Q³ α-cristobalite SiO₂(101) surface (4.9 SiOH nm⁻²), band of the O-H stretch of weakly hydrogen-bonded OH bonded to Si (the lower in wavenumber of 2 such; 2 modes per cell) at the reacting site before the step O-H* + SiPh(OMe)3 → O-SiPh(OMe)2* + MeOH, 1.6 nm² cell
functional: rev-vdW-DF2
remark: not checked against measurements
infrared band strength per cell for out-of-plane polarisation: 34 km/mol

single quintuple layer of In₂SeTe₂ in the α-In₂Se₃ type with Se-In-Te-In-Te atomic sheets from the bottom, the polar form is the one with its fourfold metal below, in a form that is polar, but stacked as AbBaC, on its own relaxed lattice
functional: r²SCAN
remark: not checked against measurements; rough, as the gap is nearly or fully closed
energy relative to the polar form: 1.24 meV per 5-atom cell

reaction CH₃CH₂OH* → CH₂CH₂OH* + H* on Ru(0001) precovered with 1.3 DMPD per nm², 1.59 nm² cell, dmpd: 2,4-dimethylpentadienyl
functional: RPBE//rev-vdW-DF2
remark: not checked against measurements
surface reaction energy ΔE, each adsorbate in its own cell: 0.19 eV

gaseous TeH(NEt2)⁻, doublet, in loosely held pieces, anion of: (diethylamido)hydridotellurium
functional: ωB97X-D3(BJ)
Hirshfeld atomic charge of Te: -0.76 e
Hirshfeld spin population on the Te atom: 0.02

HCOOH* dissociation to HCOO* + H* on CO/Mo(110) with 7.1 CO species/nm², 1.12 nm² cell
functional: r2SCAN+rVV10//rev-vdW-DF2
remark: the same calculation in rev-vdW-DF2 missed its lab check on clean surfaces' barriers; the layer rearranges into a higher form than its reference, and a lower one may exist
activation energy from the adsorbed reactant: 0.77 eV
transition-state energy relative to the separately adsorbed products: 1.66 eV
ETS(covered) − ETS(clean), both relative to the gas phase: 0.36 eV

surface decomposition of SiCl₃CH₃* to SiCl₂CH₃* + Cl* on the Si termination of Mo₅Si₃(110)
functional: RPBE//rev-vdW-DF2
transition-state energy relative to the gas-phase reactant: 1.15 eV

Ta(NtBu)(NEt2)3 adsorbed on Si(100)-(2×1), with one NH2 and one H on each dimer, and every NH2 on the same side of the row, coverage 0.42 per nm², intact
functional: r2SCAN+rVV10
remark: not checked against measurements
E_ads (negative for stable adsorption): -0.87 eV

clean m-HfO₂(1̄11), surface O atom (bonded to 3 Hf, and to Si of the adsorbate; 0.5 Å below the adsorbate-free surface's top heavy atom) beside intact adsorbed Si(OEt)4, coverage 0.76 per nm²
functional: HSE06 ΔSCF on r2SCAN+rVV10 geometries
remark: its lab check passed, but had no case like this
O 1s BE (vs. E_vac of the adsorbate-free surface, one-point calibration to experiment): 536.26 eV
oxygen 1s core-electron binding energy shift (ΔCEBE) from the same level in the substrate: 0.78 eV